Computed values

Q: What does PBEsol give for vanadium molybdenum nitride (VMoN₂) (R-3m, no. 166) (using the TiMoN₂ cell parameters)?
A: The mean NN distance is 2.098 Å and the ⟨d_NN⟩ (V site, 6-fold coordination) is 2.072 Å.

Q: What does PBE give for ZrOHCl (Pmm2) (+1.6% biaxial strain in the (001) plane, other dimensions held)?
A: The mean NN distance is 1.718 Å.

Task: estimate the PBEsol result for ordered Hf₀.₆Zr₀.₄N (I4/mmm, no. 139) (applied [100]–[001] shear of +2.25%).
Answer: mean NN distance 2.240 Å, minimum first-shell coordination distance d_min of Hf 2.227 Å and distance from Hf to its farthest first-shell neighbor 2.257 Å

Q: What does PBEsol give for LiPdGa₂ intermetallic (Fm-3m, no. 225) ((001)-plane biaxial strain: +2.4%, cell clamped out of plane)?
A: The mean NN distance is 2.681 Å, the minimum first-shell coordination distance d_min of Pd is 2.681 Å and the distance from Pd to its farthest first-shell neighbor is 2.681 Å.

Q: What does PBEsol give for strontium manganese silicide (SrMnSi) (P4/nmm, no. 129) (using the CaMnSi cell parameters)?
A: The mean NN distance is 2.563 Å and the ⟨d_NN⟩ (Sr site, 8-fold coordination) is 3.103 Å.

Q: What does PBE give for a sheet of MoTe2 (+1% biaxial strain in its plane)?
A: The mean NN distance is 2.749 Å, the thickness between the outermost atoms is 3.598 Å, the minimum first-shell coordination distance d_min of Mo is 2.749 Å and the distance from Mo to its farthest first-shell neighbor is 2.749 Å.

Q: What does PBEsol give for CaZn2As2 (P-3m1) (on the lattice of CaZn2P2)?
A: The mean NN distance is 2.523 Å and the ⟨d_NN⟩ (As site, 4-fold coordination) is 2.462 Å.

Q: What does PBE give for CoIrAl₂ intermetallic (Fm-3m, no. 225) (using the LiIrAl₂ cell parameters)?
A: The mean NN distance is 2.615 Å and the ⟨d_NN⟩ (Co site, 8-fold coordination) is 2.615 Å.

Task: estimate the PBE result for nickel aluminum carbide (Ni₉Al₃C) (P4/mmm, no. 123) (using the Ni₉Ga₃C cell parameters).
Answer: mean NN distance 2.246 Å and ⟨d_NN⟩ (Al site, 12-fold coordination) 2.589 Å

Q: What does PBE+D3(BJ) give for ordered AlSe₀.₇₅S₀.₂₅ (P3m1, no. 156) ((0001)-plane biaxial strain: +1.6%, cell clamped out of plane)?
A: The mean NN distance is 2.435 Å, the minimum first-shell coordination distance d_min of Se is 2.457 Å and the distance from Se to its farthest first-shell neighbor is 2.457 Å.

Task: estimate the PBEsol result for Al₂AsGa₂P₃ (Pm, no. 6) (+1.6% [100] uniaxial strain, lateral dimensions fixed).
Answer: mean NN distance 2.381 Å, minimum first-shell coordination distance d_min of Ga 2.374 Å and distance from Ga to its farthest first-shell neighbor 2.471 Å

Task: estimate the PBEsol result for rock-salt NaCl (Fm-3m, no. 225) (+2% [001] uniaxial strain, lateral dimensions fixed).
Answer: mean NN distance 2.797 Å, minimum first-shell coordination distance d_min of Cl 2.797 Å and distance from Cl to its farthest first-shell neighbor 2.853 Å

Q: What does r²SCAN+D3(BJ) give for NbReS₂Se₂ (P-6m2, no. 187) ((0001)-plane biaxial strain: +3%, cell clamped out of plane)?
A: The mean NN distance is 2.514 Å, the minimum first-shell coordination distance d_min of S is 2.434 Å and the distance from S to its farthest first-shell neighbor is 2.434 Å.

Q: What does PBE+D3(BJ) give for SeO₂ (selenium(IV) oxide) (Pmc2₁, no. 26) ((001)-plane biaxial strain: +2%, cell clamped out of plane)?
A: The mean NN distance is 1.705 Å, the minimum first-shell coordination distance d_min of Se is 1.636 Å and the distance from Se to its farthest first-shell neighbor is 1.846 Å.

Q: What does PBE give for yttrium aluminum oxide (YAl₃O₆) (C2/m, no. 12) ((001)-plane biaxial strain: +1.5%, cell clamped out of plane)?
A: The mean NN distance is 1.862 Å, the minimum first-shell coordination distance d_min of Y is 2.250 Å and the distance from Y to its farthest first-shell neighbor is 2.397 Å.

Q: What does PBEsol give for Mn2CoO3 (Immm) (-2.4% biaxial strain in the (001) plane, other dimensions held)?
A: The mean NN distance is 2.082 Å, the minimum first-shell coordination distance d_min of Mn is 2.070 Å and the distance from Mn to its farthest first-shell neighbor is 2.106 Å.